Computed values

[DFT-r2SCAN] amorphous In-Zn mixed oxide with a molar In-to-Zn ratio of 1:5, Zn atom (bonded to 4 O; 3.47 Å from the defect) at interstitial H (charge -1; as H on metal; nearest metals Zn at 1.7 Å, Zn at 1.7 Å, Zn at 2.9 Å, Zn at 3.1 Å and Zn at 3.2 Å) (remark: such values missed their lab check; a learned potential made the glass; usually not the lowest form at this charge; the sign means little, as η is near 1): QCC C_Q for Zn-67 = -17.0 MHz, EFG tensor asymmetry = 0.93
[a mean-field microkinetic model on r2SCAN+rVV10//rev-vdW-DF2 (worse than guessing on published processes)] Ti5Si3 thermal ALD with alternating TiI4 and Si2H6 pulses, TiI4 first, on Ti5Si3(0001) with mixed Si–Ti termination, doses: 10 Pa for 2 s then 100 Pa for 10 s, with 5 s purges (remark: this model missed its lab check; some by-products' volatility is assumed; no growth of Ti5Si3; that may be false, as this functional puts deposition too far uphill): net Si gain per ALD cycle at a substrate temperature of 100 °C = 0.00 atoms/nm², net Ti gain per ALD cycle at a substrate temperature of 100 °C = 0.00 atoms/nm², net Si gain per ALD cycle at a substrate temperature of 200 °C = 0.00 atoms/nm², net Ti gain per ALD cycle at a substrate temperature of 200 °C = 0.00 atoms/nm², net Si gain per ALD cycle at a substrate temperature of 300 °C = 0.20 atoms/nm², net Ti gain per ALD cycle at a substrate temperature of 300 °C = 0.099 atoms/nm²
[detailed balance with unit sticking on r2SCAN+rVV10//rev-vdW-DF2] SiI3CH3–TiSi2(131) adsorption system (Strukturbericht C54 substrate, Si/Ti termination, Miller indices in the a < b < c setting) (remark: the same calculation in rev-vdW-DF2 missed its lab check on binding energies; an adsorbate has partly split; some starts fell apart, so it may be short-lived): log10 of the desorption rate constant in s⁻¹ at 200 °C = -10.7, log10 of the desorption rate constant in s⁻¹ at 300 °C = -6.0, log10 of the desorption rate constant in s⁻¹ at 400 °C = -2.7
[r2SCAN+rVV10] Mo(110) with O occupying threefold hollows at half-monolayer coverage, (2×1), band of the up-and-down vibration of H bonded to three Mo (mixed with the in-plane vibration of H bonded to three Mo; one mode per cell) at the reacting site after the step H2S → SH* + H* (H2S dissociates at a bond to H), 1.1 nm² per periodic cell (remark: the product may have lower forms): relative contribution of the named vibration to the band = 56 %